{"compound": "Si(100)-p(2×2) (clean, buckled dimers)", "system": "N atom (in C12H29N3Ta; bonded to 2 C and Ta; one of 2 alike) of reacted Ta(NtBu)(NEt2)3 (split into C12H29N3Ta (on Si) and C4H10N (on Si)), adsorbed at an areal density of 0.42/nm²", "method": "HSE06 ΔSCF on r2SCAN+rVV10 geometries", "remark": "its lab check passed, but had no case like this; other products may be lower", "core-level N 1s binding energy (from the vacuum level of the adsorbate-free surface, calibrated to one measured line) [eV]": 403.69}
{"compound": "HfZrO4", "space_group": "Pc", "system": "Ti on Hf's site next to interstitial H, polar orthorhombic phase, Hf and Zr in alternate (001) planes, charge -2, spin 1/2, about C1 symmetry, nucleus: Zr with 7 O at 2.05 to 2.25 Å, 3.42 Å from the atom with the most spin", "method": "PBEsol on HSE06 geometries", "net spin on the atom (in its Voronoi cell) [electrons]": 0.008}
{"compound": "product complex of the gas-phase protolysis TaH2(NH2)Cp2 + NH3 → TaH(NH2)2Cp2 + H2", "system": "spin singlet", "method": "ωB97X-D3(BJ)", "entropy at 298 K and 1 bar relative to the separated reactants [J/(mol K)]": -122.9, "total Hirshfeld charge on the first reactant's atoms [e]": 0.23}
{"compound": "bixbyite indium oxide", "space_group": "Ia3̄", "system": "(Zn_In–Ga_In) defect complex, charge 0, spin 1/2, on the In site with 6 O at a mean 2.18 Å and the In site with 6 O at a mean 2.19 Å, about C1 symmetry, nucleus: O with 1 Ga at 2.12 Å and 2 In at 2.21 to 2.31 Å, with the most spin", "method": "HSE06", "remark": "a lower, rearranged state exists", "net p spin on the atom (in its PAW sphere) [electrons]": 0.681}
{"compound": "silicon-rich amorphous SiN:H containing 13 at.% hydrogen (modeled as Si₅₂N₅₆H₁₆)", "system": "reaction Si-N + HCl → Si-Cl + H-N of one molecule with one Si-N bond, bond selected as typical, Si–N distance 1.71 Å, first shell of 4 N for the attacked Si and 3 Si for the leaving N, Si–N–Si angles involving the bond 105°, 117°", "method": "r2SCAN+rVV10", "remark": "not checked against measurements; the glass is a bond-switching model", "energy of the molecule beside the bond before it reacts (relative to the free gas and the empty glass) [eV]": -0.08}
{"compound": "gaseous RuCl3F", "method": "ωB97M-V//ωB97X-D3(BJ)", "remark": "a ground state's spin is unsure", "ground-state spin multiplicity": 1}
{"compound": "amorphous In-Ga oxide (In:Ga = 1:2)", "system": "Ga atom (bonded to 4 O; 3.75 Å from the defect) at interstitial H (charge +1; as a hydroxyl; nearest metals Ga at 2.4 Å, Ga at 2.5 Å, In at 2.6 Å, Ga at 2.9 Å and In at 3.3 Å)", "method": "r2SCAN", "remark": "not checked against measurements; a learned potential made the glass; includes a lasting rearrangement of the glass; without the cell's charged background, about 0.2 eV higher per unit of positive charge; with the core hole its sign may differ", "initial-state Ga 1s binding-energy shift (relative to its element's mean in the defect-free film) [eV]": -0.07, "initial-state Ga 1s binding-energy shift (relative to the same atom without the defect) [eV]": -0.03}
{"compound": "OH-terminated m-ZrO₂(1̄11) (4.5 bridging OH nm⁻²)", "system": "C atom (bonded to H, C and N; 2.9 Å above the adsorbate-free surface's top heavy atom) of intact adsorbed imidazole, adsorbed at an areal density of 0.75/nm²", "method": "r2SCAN ΔSCF on r2SCAN+rVV10 geometries", "remark": "not checked against measurements", "core-level C 1s binding-energy shift (relative to C bonded to H, C and N in gaseous imidazole, 1.37 and 1.37 Å from its heavy neighbours) [eV]": -0.20, "initial-state part of the C 1s shift (relative to C bonded to H, C and N in gaseous imidazole, 1.37 and 1.37 Å from its heavy neighbours) [eV]": 0.95, "final-state (screening) part of the C 1s shift (relative to C bonded to H, C and N in gaseous imidazole, 1.37 and 1.37 Å from its heavy neighbours) [eV]": -1.15}
{"compound": "Cl substituting for Co at the Σ3 (112)[1-10] symmetric tilt grain boundary in fluorite CoSi2", "system": "substituting for Co 3.2 Å from the boundary plane, one solute atom per 1.04 nm²", "method": "r2SCAN", "remark": "not checked against measurements", "segregation energy from a substitutional site in bulk CoSi2 (negative if bound) [eV]": 0.96}
{"compound": "reaction of HF₂⁻ with Si(CH₂OH)(OH)₂-OSiH₃ in water that breaks the Si-O bond (cluster model of a low-k film or silane monolayer)", "system": "explicit solvation by 3 further H2O, 1 mol dm⁻³ etchant, by an associative mechanism", "method": "B3LYP-D4/C-PCM", "remark": "this method missed its lab check", "Gibbs energy rise at 25 °C (between the two points that set ωB97M-V's barrier) [kJ/mol]": 54.7}
{"compound": "α-quartz SiO2", "space_group": "P3221", "system": "Zr on Si's site next to Zr on Si's site, charge -1, spin 1/2, about C1 symmetry", "method": "r2SCAN on HSE06 geometries", "remark": "a lower, rearranged state exists", "net spin on all the O atoms [electrons]": 0.31, "net spin on all the Si atoms [electrons]": 0.01, "net spin on all the Zr atoms [electrons]": 0.67}
{"compound": "monoclinic HfO₂(1̄11), starting from the bare surface, with 2 Cl put in place of O at 3.1 per nm²", "system": "recoil ejection of HfCl from the surface, single trajectory, E_recoil = 25.31 eV, HfCl with its bridging ligands kicked collectively along the outward normal, 4 Hf–O + 1 Hf–Cl + 1 Cl–Hf bonds to the surface, Hf depth 2.33 Å below the top atom, cell area 1.31 nm², 0 K, leaving fragment = kicked atoms + ligands still attached − any lost", "method": "r2SCAN molecular dynamics", "kinetic energy of the departing fragment along the normal (at 10.63 fs) [eV]": 23.49, "kinetic energy of the departing fragment along the normal (at 22.72 fs) [eV]": 19.98, "kinetic energy of the departing fragment along the normal (at 35.86 fs) [eV]": 16.49, "kinetic energy of the departing fragment along the normal (at 49.74 fs) [eV]": 13.19, "kinetic energy of the departing fragment along the normal (at 64.61 fs) [eV]": 10.08, "kinetic energy of the departing fragment along the normal (at 81.33 fs) [eV]": 7.90}
{"compound": "Ge(110), with one H on each top Ge atom", "system": "etch step (*Ge)(*GeH)2GeCl + HCl(g) → (*GeH)2GeCl2 + *GeH (HCl breaking the Ge-Ge back bond), 1.36 nm² cell", "method": "transition-state theory on HSE06-D3(BJ)//r2SCAN+rVV10 with a ωB97M-V cluster correction", "remark": "r2SCAN+rVV10 missed its lab check on barriers", "log10 of the rate of crossing the barrier in s⁻¹ (from the gas at 1 Torr, per free site, 25 °C)": -29.7, "log10 of the rate of crossing the barrier in s⁻¹ (from the gas at 1 Torr, per free site, 250 °C)": -15.4, "log10 of the rate of crossing the barrier in s⁻¹ (from the gas at 1 Torr, per free site, 600 °C)": -7.6, "log10 of the rate constant of crossing the barrier in s⁻¹ (from the adsorbed state, 25 °C)": -23.7, "log10 of the rate constant of crossing the barrier in s⁻¹ (from the adsorbed state, 250 °C)": -8.3}
{"compound": "GeS₂ glass", "system": "one H2O molecule", "method": "transition-state theory on PBE0-D3(BJ) on r2SCAN+rVV10 geometries", "remark": "not checked against measurements; a learned potential made the glass; uncertain by an order of magnitude or more; a real film may be far more permeable; in some cells a lower path may be missing, or what the saddle joins is unconfirmed, or the barrier is only a lower bound for its path, or one of the path's saddles is unconfirmed, so the barrier may be too low, or the top is approximate, as no saddle converged", "log10 of the permeability in mol/(m s Pa) (dilute gas, 200 °C, median over 5 cells)": -14.6, "log10 of the permeability in mol/(m s Pa) (dilute gas, 400 °C, median over 5 cells)": -14.7}
{"compound": "BN", "space_group": "F-43m", "system": "C on N's site, charge +1, C3v symmetry", "method": "r2SCAN", "remark": "the structure may be metastable in r2SCAN", "mean distance from C to 3 B neighbours (for the defect's C) [Å]": 1.551, "net spin moment [μB]": 0}
{"compound": "cuprite (cuprous oxide)", "system": "Zn_Cu center, overall spin moment 0 μB when the defect charge is +1, 1 μB when it is 0", "method": "HISS", "remark": "such values missed their lab check", "relaxation energy (charge +1, from the geometry of charge 0) [eV]": 0.47, "Huang Rhys factor (charge +1, from the geometry of charge 0)": 44, "effective phonon energy (charge +1, along the +1/0 configuration coordinate) [meV]": 10, "relaxation energy (charge 0, from the geometry of charge +1) [eV]": 0.42, "Huang Rhys factor (charge 0, from the geometry of charge +1)": 25, "effective phonon energy (charge 0, along the +1/0 configuration coordinate) [meV]": 16}
{"compound": "hafnium disilicide", "space_group": "Cmcm", "system": "free-standing (001) nanofilm (thickness 1.82 nm), thickness of 10 atomic planes", "method": "PBEsol on rescaled r2SCAN geometries", "density of states at the Fermi level [states/(eV atom)]": 0.259}
{"compound": "ferroelectric lithium tantalate", "space_group": "R3c", "system": "Er_Li center, optimal growth conditions for doping, Er at -3.38 eV and Li at -1.27 eV on a chemical-potential scale where the pure elements are 0", "method": "r2SCAN with HSE06 band edges", "remark": "the guest's 4f shell is frozen; not checked against measurements", "formation energy with Fermi level at valence band top (charge +2) [eV]": -7.47, "formation energy with Fermi level in mid gap [eV]": -2.03}
{"compound": "wurtzite GaN", "space_group": "P63mc", "system": "Au on Ga's site, charge +1, spin 3/2, about C3v symmetry, nucleus: Ga with 4 N at 1.93 to 1.95 Å, 3.24 Å from the atom with the most spin, mean of 6 alike", "method": "r2SCAN on HSE06 geometries", "remark": "the isotropic part lacks core polarization; in a test radical the isotropic part was over 25% off the all-electron value", "isotropic ⁶⁹Ga hyperfine coupling a [MHz]": -20.0, "axial ⁶⁹Ga hyperfine coupling b (A∥ = a + 2b) [MHz]": -0.72}
{"compound": "bare Ta(110)", "system": "O atom (bonded to C; one of 2 alike) of intact adsorbed Mo(CO)6, coverage 0.81 per nm²", "method": "r2SCAN ΔSCF on r2SCAN+rVV10 geometries", "remark": "not checked against measurements", "initial-state part of the O 1s shift (relative to O bonded to C in gaseous hexacarbonylmolybdenum, after adding the adsorbate-free surface's work function) [eV]": -0.38}
{"compound": "the aqueous equilibrium [Au(C2H3N3)(H2O)3]³⁺ ⇌ [Au(C2H3N3)(OH)(H2O)2]²⁺ + H⁺", "system": "ligand, in any protonation state: 1,2,4-triazole", "method": "ωB97M-V/SMD//B3LYP-D4 with no outer waters and a literature proton hydration energy", "remark": "this method missed its lab check; the method's mean absolute error on like measurements is 4.1 log units", "pKa at 25 °C": -17.5, "standard Gibbs energy of reaction at 25 °C [kJ/mol]": -100.0}
{"compound": "amorphous LaAlO3", "system": "reaction Al-O + CH3OH → Al-OCH3 + H-O of one molecule with one Al-O bond, at one 1.75 Å bond picked as typical, with the attacked Al bonded to 4 O, and the leaving O to 2 Al and 2 La at angles of 85°, 121° and 126° to the bond", "method": "r2SCAN on r2SCAN+rVV10 geometries", "remark": "the same calculation in r2SCAN+rVV10 missed its lab check on reaction energies; a learned potential made the glass; other bonds change too; the search is unsure in glasses with a metal; the attacked bond doesn't fully break", "reaction energy (from the free gas and the empty glass, negative if favourable) [eV]": 2.76}
{"compound": "the reaction Al(CH3CH(CH2)CH3)F2* → Al(CH3CH(CH2)CH3)F* + F* on Al-terminated NiAl(100)", "method": "harmonic transition-state theory on RPBE//rev-vdW-DF2", "log10 of the forward rate constant in s⁻¹ (200 °C)": 10.1, "log10 of the forward rate constant in s⁻¹ (300 °C)": 10.7, "log10 of the forward rate constant in s⁻¹ (400 °C)": 11.0, "log10 of the backward rate constant in s⁻¹ (300 °C, per site at unit coverages)": 9.3, "log10 of the reaction probability per collision from the gas (300 °C)": 0.0}
{"compound": "elementary step Ru(acac)2(CO)₂* → Ru(acac)2(CO)* + CO* on Ru(0001) with 15.7 Zn nm⁻² preadsorbed", "system": "1.59 nm² cell, acac: acetylacetonate", "method": "harmonic transition-state theory on r2SCAN+rVV10//rev-vdW-DF2", "remark": "the same calculation in rev-vdW-DF2 missed its lab check on clean surfaces' barriers; may be too fast, as any rise to the separated fragments isn't counted", "log10 of the forward rate constant in s⁻¹ (200 °C)": -2.9, "log10 of the forward rate constant in s⁻¹ (300 °C)": -0.3, "log10 of the forward rate constant in s⁻¹ (400 °C)": 1.6, "log10 of the reaction probability per collision from the gas (300 °C)": -13.4}
{"compound": "2H-WSe2", "space_group": "P63/mmc", "system": "O on Se's site next to P on Se's site, 2H polytype, at the measured lattice, charge -1, C3v symmetry, local vibrational mode: the highest of 5", "method": "HSE06", "harmonic wavenumber [cm-1]": 559}
{"compound": "dititanium nitride", "space_group": "P4₂/mnm", "system": "interstitial gallium (Gaᵢ) diffusion", "method": "r2SCAN", "magnetic moment of Ga (at the transition state) [μB]": 0, "relaxation volume (at the transition state) [Å³]": 13.5, "shortest Ga-Ti distance (at the transition state) [Å]": 2.24, "shortest Ga-N distance (at the transition state) [Å]": 2.54}
{"compound": "ferroelectric t-KNbO₃(001) (P4mm) between (001)-oriented iridium plates with no voltage across them", "system": "16 cation layers, NbO₂ below, KO above, fcc Ir lattice-matched to the film, abrupt interfaces, monodomain, polarization oriented toward the top interface", "method": "r2SCAN+rVV10", "remark": "not checked against measurements; sensitive to the k-mesh; a band edge is near the Fermi level in r2SCAN+rVV10, so carriers may spill into the film", "electric displacement field in the film's middle [μC/cm²]": 34.5}
{"compound": "molybdenum", "space_group": "Im3̄m", "system": "In randomly substituted for Mo, concentration of 12.0 per 100 host sites", "method": "PBEsol", "root-mean-square displacement of the atoms from their lattice sites [Å]": 0.09, "largest principal strain against the perfect crystal at equal volume (in any cell, uncertain by up to 2 points) [%]": 0.1}
{"compound": "the gas-phase dissociation NiH(dmamp)⁻ → NiH⁻ + dmamp", "system": "dmamp: 1-dimethylamino-2-methyl-2-propoxo", "method": "ωB97M-V//ωB97X-D3(BJ)", "remark": "not checked against measurements; a ground state's spin is unsure", "dissociation energy at 0 K [eV]": 4.13}
{"compound": "V_Ge near the interface of HfO₂-capped SiO₂ on Si₀.₇₅Ge₀.₂₅(001) strained to Si", "system": "1.7 Å into the Si0.75Ge0.25 from interface 4, the lower (001) face of Si0.75Ge0.25 against SiO2, at a site bonded to 4 Si, Fermi level at the VBM of Si0.75Ge0.25, against Ge", "method": "HISS", "remark": "one site in one model; includes a wider rearrangement of the stack; the defect moves or rebonds away from this site; not checked against measurements", "formation energy (charge 0) [eV]": 1.32, "formation energy (charge -1) [eV]": 2.88}
{"compound": "MgO", "space_group": "Fm-3m", "system": "Na on Mg's site next to Ti on Mg's site, in its lowest form at each charge", "method": "r2SCAN", "remark": "not checked against measurements", "transition level above valence band (+1/0) [eV]": 3.03, "pressure coefficient of the transition level's height above the valence band (+1/0) [meV/GPa]": 2, "pressure coefficient of the transition level's depth below the conduction band (+1/0) [meV/GPa]": 59}
{"compound": "aluminum nitride", "space_group": "P6₃mc", "system": "cleavage along the (101̄4) plane, wurtzite, cleaved between planes 0.38 Å apart, Al-terminated on both faces", "method": "PBEsol on rescaled r2SCAN geometries", "remark": "not checked against measurements; may be of another magnetic state", "peak traction (in rigid separation, estimated at r2SCAN's peak opening) [GPa]": 49.8}